Computed values

LAK on r2SCAN geometries run on melt-quenched amorphous InGaZnO₄ (quench rate 270 K/ps), O atom (bonded to 1 Ga and 2 Zn; to 2 Ga and 2 Zn without the defect; 3.41 Å from the defect) at an O vacancy holding two H (charge +2; as one H on metal and a hydroxyl; the missing O was bonded to 1 In, 1 Ga and 2 Zn; nearest metals Ga at 1.8 Å, In at 2.1 Å, Zn at 2.4 Å, Zn at 2.5 Å and In at 3.5 Å) (remark: such values missed their lab check; a learned potential made the glass) finished: ¹⁷O quadrupolar coupling constant C_Q = -4.20 MHz
LAK on r2SCAN geometries run on amorphous indium gallium zinc oxide with an atomic ratio of In:Ga:Zn = 4:2:3, O atom (bonded to 1 In, 1 Ga and 1 Zn; to 2 In and 1 Ga without the defect; 3.79 Å from the defect) at an O vacancy (charge +2; the missing O was bonded to 2 In, 1 Ga and 1 Zn; nearest metals In at 2.0 Å, Zn at 2.3 Å, Ga at 2.3 Å, In at 2.7 Å and In at 3.4 Å) (remark: such values missed their lab check; a learned potential made the glass; the structure isn't a minimum in HSE06) finished: ¹⁷O quadrupolar coupling constant C_Q = -3.10 MHz
HSE06 on r2SCAN geometries run on amorphous In-Zn oxide (In:Zn = 2:1), O atom (bonded to 3 In and 1 Zn; 3.58 Å from the defect) at an O vacancy holding one H (charge +1; as H on metal; the missing O was bonded to 3 In; nearest metals In at 1.8 Å, In at 2.1 Å, In at 3.5 Å, In at 3.6 Å and In at 3.6 Å) (remark: such values missed their lab check; a learned potential made the glass; includes a lasting rearrangement of the glass) finished: ¹⁷O quadrupolar coupling constant C_Q = 5.17 MHz
LAK on r2SCAN geometries run on amorphous indium zinc oxide with an atomic In:Zn ratio of 1:3, O atom (bonded to 1 In and 3 Zn; 2.70 Å from the defect) at interstitial H (charge -1; as a hydroxyl; nearest metals Zn at 2.4 Å, Zn at 2.5 Å, Zn at 2.6 Å, Zn at 2.6 Å and Zn at 2.7 Å) (remark: such values missed their lab check; a learned potential made the glass; it may ionize in a larger cell; metals trap two of the electrons, and in HSE06 such forms are almost never as stable as charge +1) finished: ¹⁷O quadrupolar coupling constant C_Q = -1.56 MHz
r2SCAN with semicore states run on amorphous indium gallium zinc oxide with an atomic ratio of In:Ga:Zn = 3:1:2, O atom (bonded to 1 In, 1 Ga and 2 Zn at 1.86 to 2.21 Å), melt-quench model no. 2, without defects (remark: such values missed their lab check; a learned potential made the glass) finished: ¹⁷O quadrupolar coupling constant C_Q = -3.11 MHz
HSE06 on r2SCAN geometries run on amorphous Ga2O3, O atom (of a hydroxyl; neighbours Ga at 1.83 Å (which has 4 O), Ga at 1.93 Å (5 O); H at 1.019 Å; 1.02 Å from the defect) at interstitial H (charge -1; as a hydroxyl; nearest metals Ga at 2.2 Å, Ga at 2.7 Å, Ga at 3.0 Å, Ga at 3.2 Å and Ga at 3.3 Å) (remark: such values missed their lab check; a learned potential made the glass; metals trap two of the electrons, and in HSE06 such forms are almost never as stable as charge +1; includes a lasting rearrangement of the glass) finished: ¹⁷O quadrupolar coupling constant C_Q = 6.70 MHz, η (EFG) = 0.35
r2SCAN run on amorphous indium gallium oxide with an atomic In:Ga ratio of 2:1, O atom (bonded to 1 In and 3 Ga; 3.92 Å from the defect) at an O vacancy holding one H (charge +1; as H on metal; the missing O was bonded to 2 In and 1 Ga; nearest metals Ga at 1.9 Å, In at 2.0 Å, In at 2.1 Å, Ga at 3.4 Å and In at 3.6 Å) (remark: such values missed their lab check; a learned potential made the glass) finished: ¹⁷O quadrupolar coupling constant C_Q = 2.51 MHz, η (EFG) = 0.82
r2SCAN run on amorphous indium gallium oxide with an atomic In:Ga ratio of 1:1, O atom (bonded to 3 In and 1 Ga; 3.60 Å from the defect) at interstitial H (charge +1; as a hydroxyl; nearest metals In at 2.6 Å, In at 2.7 Å, In at 2.7 Å, In at 3.0 Å and Ga at 3.0 Å) (remark: such values missed their lab check; a learned potential made the glass; includes a lasting rearrangement of the glass) finished: ¹⁷O quadrupolar coupling constant C_Q = -3.26 MHz, η (EFG) = 0.55
HSE06 on r2SCAN geometries run on amorphous indium gallium zinc oxide with an atomic ratio of In:Ga:Zn = 2:1:2, O atom (bonded to 1 In, 1 Ga and 1 Zn; 2.67 Å from the defect) at interstitial H (charge -1; as a hydroxyl; nearest metals Ga at 2.3 Å, In at 2.4 Å, In at 2.6 Å, Zn at 2.7 Å and In at 2.9 Å) (remark: such values missed their lab check; a learned potential made the glass; metals trap two of the electrons, and in HSE06 such forms are almost never as stable as charge +1) finished: ¹⁷O quadrupolar coupling constant C_Q = 4.88 MHz
r2SCAN run on amorphous indium gallium oxide with an atomic In:Ga ratio of 3:1, O atom (bonded to 4 In; 2.94 Å from the defect) at an O vacancy (charge +2; the missing O was bonded to 4 In; nearest metals In at 2.4 Å, In at 2.5 Å, In at 2.6 Å, In at 3.1 Å and In at 3.2 Å) (remark: such values missed their lab check; a learned potential made the glass; includes a lasting rearrangement of the glass) finished: ¹⁷O quadrupolar coupling constant C_Q = 2.35 MHz, η (EFG) = 0.48
r2SCAN run on amorphous gallium zinc oxide with an atomic Ga:Zn ratio of 2:1, O atom (bonded to 3 Ga; 1.75 Å from the defect) at interstitial H (charge +1; as a hydroxyl; nearest metals Ga at 2.4 Å, Zn at 2.5 Å, Zn at 2.5 Å, Ga at 2.7 Å and Ga at 2.8 Å) (remark: such values missed their lab check; a learned potential made the glass) finished: ¹⁷O quadrupolar coupling constant C_Q = 3.43 MHz, η (EFG) = 0.79
LAK on r2SCAN geometries run on amorphous indium gallium zinc oxide with an atomic ratio of In:Ga:Zn = 2:2:1, O atom (bonded to 4 In at 2.09 to 2.22 Å), melt-quench model no. 8, without defects (remark: such values missed their lab check; a learned potential made the glass) finished: ¹⁷O quadrupolar coupling constant C_Q = 1.17 MHz
LAK on r2SCAN geometries run on amorphous In-Ga-Zn oxide (In:Ga:Zn = 1:4:1), O atom (bonded to 4 Ga; 2.86 Å from the defect) at an O vacancy (charge +2; the missing O was bonded to 1 In and 2 Ga; nearest metals Ga at 2.1 Å, Ga at 2.3 Å, Ga at 2.5 Å, In at 2.9 Å and Ga at 2.9 Å) (remark: such values missed their lab check; a learned potential made the glass) finished: ¹⁷O quadrupolar coupling constant C_Q = 2.69 MHz
r2SCAN with semicore states run on amorphous indium gallium zinc oxide with an atomic ratio of In:Ga:Zn = 5:1:3, O atom (bonded to 2 In and 2 Zn at 1.94 to 2.14 Å), melt-quench model no. 3, without defects (remark: such values missed their lab check; a learned potential made the glass) finished: ¹⁷O quadrupolar coupling constant C_Q = 2.15 MHz
HSE06 on r2SCAN geometries run on amorphous indium gallium zinc oxide with an atomic ratio of In:Ga:Zn = 10:1:1, O atom (bonded to 4 In; 3.22 Å from the defect) at an O vacancy holding one H (charge +1; as H on metal; the missing O was bonded to 3 In; nearest metals In at 1.9 Å, In at 2.2 Å, In at 2.8 Å, In at 3.3 Å and In at 3.6 Å) (remark: such values missed their lab check; a learned potential made the glass) finished: ¹⁷O quadrupolar coupling constant C_Q = -2.92 MHz
HSE06 on r2SCAN geometries run on amorphous In-Ga-Zn oxide (In:Ga:Zn = 1:1:2), O atom (bonded to 1 In and 3 Zn; 3.87 Å from the defect) at interstitial H (charge -1; as a hydroxyl; nearest metals Zn at 2.6 Å, Zn at 2.6 Å, Ga at 2.6 Å, Ga at 2.6 Å and In at 2.9 Å) (remark: such values missed their lab check; a learned potential made the glass; metals trap two of the electrons, and in HSE06 such forms are almost never as stable as charge +1; includes a lasting rearrangement of the glass) finished: ¹⁷O quadrupolar coupling constant C_Q = -3.69 MHz
r2SCAN with semicore states run on amorphous indium gallium zinc oxide with an atomic ratio of In:Ga:Zn = 2:1:1, O atom (bonded to 3 In and 1 Ga at 2.05 to 2.31 Å), melt-quench model no. 1, without defects (remark: such values missed their lab check; a learned potential made the glass) finished: ¹⁷O quadrupolar coupling constant C_Q = -2.63 MHz
HSE06 on r2SCAN geometries run on amorphous In-Ga-Zn oxide (In:Ga:Zn = 1:3:2), O atom (bonded to 1 In and 2 Ga; 2.88 Å from the defect) at interstitial H (charge -1; as H on metal; nearest metals In at 1.7 Å, Zn at 1.9 Å, Ga at 2.3 Å, Ga at 2.9 Å and In at 3.3 Å) (remark: such values missed their lab check; a learned potential made the glass; usually not the lowest form at this charge) finished: ¹⁷O quadrupolar coupling constant C_Q = 3.50 MHz